Calculations on Hf0.5Zr0.5O2 in the monoclinic P21/c phase with cation-site fractions of 6.25% Al and 3.12% Ti and a compensating O-site vacancy fraction of 1.56% (relaxed lattice parameters and positions (zero stress), one Zr15Hf14Al2TiO63 SQS, no configurational averaging) with r2SCAN (remark: not checked against measurements) yield an energy relative to the polar orthorhombic Pca2_1 phase of -46.0 meV per formula unit. With binary-encounter-Bethe (BEB) theory on G0W0 levels//ωB97X-D3(BJ), we obtain for gaseous SiH2(tBu) (name: (tert-butyl)dihydridosilicon) (remark: this method missed its lab check) a peak electron-impact total ionization cross section (TICS) of 16.3 Å². Calculations on BAs (F-43m) with Mg on 6.25% of the B sites (2.3×10²¹ cm⁻³) (periodic array of neutral dopants, at the undoped r2SCAN lattice, no spin-orbit coupling) with LAK on r2SCAN geometries (remark: not checked against measurements; the Fermi level is uncertain) yield a distance of E_F below the VB edge of 0.458 eV and an E_CBM − E_F of 1.889 eV. With HSE06, we obtain for the Sr–Cu complex (Sr_Hf–Cu_i) in monoclinic HfO2 (charge 0, spin 1/2, about C1 symmetry, nucleus: O with 1 Cu at 1.92 Å and 3 Hf at 2.13 to 2.20 Å, 1.92 Å from the atom with the most spin) a ¹⁷O principal hyperfine coupling constant (smallest in magnitude) of -17.1 MHz, a ¹⁷O A-tensor eigenvalue of intermediate magnitude of -17.2 MHz, a largest-magnitude principal value of the ¹⁷O hyperfine tensor of -68.1 MHz and a core-polarisation term of the isotropic ¹⁷O HFCC of 13.6 MHz. Calculations on W_Hf near the amorphous HfO2/WSe2 monolayer heterointerface (layer: amorphous HfO2, distance from interface 1: 1.8 Å, bonded atoms: 5 O) with r2SCAN+rVV10 (remark: one site in one model; a metastable level in HSE06; includes a wider rearrangement of the stack; not converged with the cell's size; the same calculation in HSE06 missed its lab check) yield an ε(0/-1) − E_VBM (monolayer WSe2) of 1.31 eV. With r2SCAN, we obtain for an unsupported nanowire of diameter 0.48 nm with its axis along [001], made of TiSi in Pnma (wire stoichiometry Ti3Si3, 6 atoms in the 1D unit cell, temperature 300 K, axial current flow) (remark: not checked against measurements; partly reconstructed from the ideal cut; magnetic here, unlike the bulk, perhaps spuriously; functionals differ widely on its moments; another spin state competes) a ballistic conductance at E − E_F = -0.2 eV of 1.12 G₀, a ballistic conductance at E − E_F = +0.1 eV of 1.33 G₀ and a ballistic conductance at E − E_F = +0.2 eV of 2.19 G₀. With transition-state theory with Eckart tunneling on ωB97M-V//ωB97X-D3(BJ), we obtain for the gas-phase reaction Hf(CH3O)(MeCp)2(CH3) + SiH3NHSiH3 → Hf(N(SiH3)2)(CH3O)(MeCp)2 + CH4 (second reactant: a molecular model of an imide bridge; surface modeled: silicon nitride) (remark: not checked against measurements) a decadic logarithm of the fraction of reactive collisions in the infinite-pressure limit at 100 °C of -18.2, a decadic logarithm of the fraction of reactive collisions in the infinite-pressure limit at 200 °C of -16.0, a decadic logarithm of the fraction of reactive collisions in the infinite-pressure limit at 300 °C of -14.5 and a decadic logarithm of the fraction of reactive collisions in the infinite-pressure limit at 400 °C of -13.4. Calculations on the C–Mg complex (C_O–Mg_Si) in alpha-quartz SiO2 (global-minimum configuration found for each charge state) with r2SCAN (remark: the spin is unsure; the supercell may bias an open shell's anisotropy; not checked against measurements) yield a dE_f/dε for biaxial strain in the (001) plane, tension positive, q = 0 of 63 meV/%, a strain derivative of the defect formation energy for uniaxial stress along [100] (tensile strain positive), charge state 0, minimum over defect orientations of -73 meV/% and a strain derivative of the defect formation energy for uniaxial stress along [100] (tensile strain positive), charge state 0, maximum over defect orientations of 112 meV/%. With r2SCAN, we obtain for a Zn atom (bonded to 4 O; 2.64 Å from the defect) at interstitial H (charge -1; as a hydroxyl; nearest metals In at 2.6 Å, Zn at 2.6 Å, In at 2.7 Å, Ga at 2.8 Å and Ga at 3.0 Å) in amorphous In-Ga-Zn oxide (In:Ga:Zn = 3:2:1) (remark: not checked against measurements; a learned potential made the glass; it may ionize in a larger cell; metals trap two of the electrons, and in HSE06 such forms are almost never as stable as charge +1; without the cell's charged background, about 0.2 eV higher per unit of positive charge; with the core hole its sign may differ) a Zn 1s binding energy shift in the initial-state approximation, relative to the Zn mean in the pristine film of -0.34 eV and a defect-induced initial-state shift in the Zn 1s binding energy of the same atom of -0.20 eV. Calculations on the Al–Y complex (Al_Si–Y_Hf) in hafnon (HfSiO4) (Q = -1, S = 1/2, point group ~Cs) with DD-PBE0 on HSE06 geometries yield a total spin population on the Al atoms of 0.00 electrons, a total spin population on the Hf atoms of -0.01 electrons, a total spin population on the O atoms of 1.02 electrons, a total spin population on the Si atoms of 0.00 electrons and a total spin population on the Y atoms of 0.00 electrons. With PBE0-D3(BJ) on r2SCAN+rVV10 geometries, we obtain for one N2 molecule in Hf2Si2O5N2 (amorphous) (at one cell's bottleneck, in a ring of 2 Hf, 4 Si, 2 N and 4 O atoms, centred 1.79 Å from the nearest atom of the undisturbed glass, closest contact N to O 2.28 Å) (remark: not checked against measurements; a learned potential made the glass; for the intact gas, which may also react with the glass) a gas permeation barrier, taken as the maximum insertion energy along the easiest path through the glass with respect to the free gas of 2.87 eV and a migration energy E_m (deepest site to the peak of the lowest-barrier path across the glass) of 2.72 eV. Calculations on the reaction Si-O + CH3OH → Si-OCH3 + H-O of one molecule with one Si-O bond in amorphous silicon oxycarbide with 9% C and no H (modelled as Si42C10O64) (at one 1.66 Å bond picked as typical, with the attacked Si bonded to 3 O and 1 C, and the leaving O to 2 Si at an angle of 129° to the bond) with PBE0-D3(BJ) on r2SCAN+rVV10 geometries (remark: not checked against measurements; the glass is a bond-switching model) yield an energy of the pre-reaction complex relative to the gas-phase molecule and the bare glass of -0.59 eV. Calculations on adsorbed CH3CHCHC(CH3)O on Al-terminated Ni2Al3(10-11) with optB88-vdW//rev-vdW-DF2 (remark: the same calculation in rev-vdW-DF2 missed its lab check on binding energies) yield a harmonic Gibbs free energy of adsorption at 10 Pa and 200 °C of -1.81 eV, a harmonic Gibbs free energy of adsorption at 10 Pa and 300 °C of -1.51 eV and a harmonic Gibbs free energy of adsorption at 10 Pa and 400 °C of -1.21 eV. With binary-encounter-Bethe (BEB) theory on G0W0 levels//ωB97X-D3(BJ), we obtain for gaseous CF3CHO (name: trifluoroacetaldehyde) (remark: not checked against measurements) a 100 eV total electron ionisation (EI) cross-section of 8.17 Å², a 200 eV total electron ionisation (EI) cross-section of 7.45 Å², a 500 eV total electron ionisation (EI) cross-section of 4.89 Å² and a 1000 eV total electron ionisation (EI) cross-section of 3.11 Å². With a mean-field microkinetic model on RPBE//rev-vdW-DF2 (worse than guessing on published processes), we obtain for thermal ALD of MoSi2 on Mo/Si-terminated tetragonal MoSi2(110) from MoCl5, then SiH3CH3 (doses: 10 Pa for 2 s then 100 Pa for 10 s, with 5 s purges) (remark: this model missed its lab check; some by-products' volatility is assumed; saturation is unsure, as dense layers rebuild the surface; no growth of MoSi2, with solid C favoured; that may be false, as this functional puts deposition too far uphill; not yet steady) a net Mo atom uptake per ALD cycle at 300 °C of 0.00 atoms/nm² and a net Si atom uptake per ALD cycle at 300 °C of 0.00 atoms/nm². Calculations on an In atom (with a share of the trapped electrons; neighbours O at 2.16, 2.19, 2.27 and 2.32 Å; nearest metal In at 2.99 Å; 2.04 Å from the defect) at an O vacancy holding one H (charge -1; as H on metal; the missing O was bonded to 4 In; nearest metals In at 2.0 Å, In at 2.0 Å, In at 2.5 Å, In at 2.5 Å and Zn at 3.4 Å) in amorphous In-Ga-Zn-O (In:Ga:Zn = 10:1:1) with HSE06 ΔSCF on r2SCAN geometries (remark: not checked against measurements; a learned potential made the glass; it may ionize in a larger cell; metals trap two of the electrons, and in HSE06 such forms are almost never as stable as charge +1; without the cell's charged background, about 0.2 eV higher per unit of positive charge) yield an In 3d binding energy relative to the average for indium in the defect-free film of -0.65 eV.